At the r2SCAN+rVV10 level, Mo(CO)6 adsorbed on a-SiO<sub>2</sub> with a surface OH coverage of 4.1 per nm² (supercell area of 1.45 nm²) (remark: not checked against measurements; one patch of a glass that a learned potential made; the slab has a lower form) shows a molecular adsorption energy (negative if bound) of -0.76 eV.

At the HSE06-D3(BJ)//r2SCAN+rVV10 level, the reaction [C4H9O3P]H* + Hf(NMe2)4 → [C4H9O3P]Hf(NMe2)3* + HNMe2 (Hf(NMe2)4 = tetrakis(dimethylamido)hafnium) at a full inhibitor layer of butylphosphonic acid (bound by BuPO3H2 + OH* → PC4H10O3* + H2O; 4.7 per nm²), less one molecule per cell, on a-Ta<sub>2</sub>O<sub>5</sub> with a surface OH coverage of 4.7 per nm² (supercell area of 1.27 nm²) (remark: not checked against measurements; one patch of a glass that a learned potential made; the reference layer relaxed to a lower form; the slab has a lower form) shows a transition-state energy relative to the separated reactants of -0.87 eV, a reaction barrier from the adsorbed state of 0.02 eV, a ΔE<sub>r</sub> for forming the adsorbed products from the non-interacting reactants of -1.85 eV and a reaction energy between isolated reactants and isolated products of -1.42 eV.